DFT results

We ran r²SCAN on a pair made of an As dopant on a N site and a F dopant on a N site in gallium nitride (in the q = 0 charge state) (remark: such values missed their lab check, which had only other elements) and found that its initial-state shift in Ga 2p core-electron binding energy (ΔCEBE) from its perfect-crystal value, for a single atom 1.8 Å from the defect center is -0.14 eV, its initial-state Ga 2p core-level binding-energy shift relative to the perfect crystal (single atom 2.5 Å from the defect center, lower value of the 2 inequivalent sites at that distance) is 0.53 eV, its Ga 2p BE shift vs. defect-free bulk in the initial-state approximation (single atom 2.5 Å from the defect centre, higher-valued of 2 environments at this distance) is 0.59 eV, its initial-state chemical shift of the Ga 2p binding energy with respect to the defect-free host, averaged over 2 atoms located 2.7 Å from the center of the defect is 0.12 eV, its initial-state shift in Ga 2p core-electron binding energy (ΔCEBE) from its perfect-crystal value, for a single atom 3.3 Å from the defect center is -0.08 eV and its initial-state shift in Ga 2p core-electron binding energy (ΔCEBE) from its perfect-crystal value, for a single atom 3.9 Å from the defect center is 0.08 eV. When a vacant Ga site in monoclinic gallium oxide (Ga site (4 × O, 1.84–1.87 Å), q = -3) is calculated with r²SCAN (remark: such values missed their lab check, which had only other elements), the initial-state shift in Ga 2p core-electron binding energy (ΔCEBE) from its perfect-crystal value, for a single atom 0.0 Å from the defect center is -1.88 eV, the initial-state chemical shift of the Ga 2p binding energy with respect to the defect-free host, averaged over 4 atoms located 2.8 Å from the center of the defect is -1.15 eV and the initial-state chemical shift of the Ga 2p binding energy with respect to the defect-free host, averaged over 3 atoms located 3.4 Å from the center of the defect is -1.01 eV.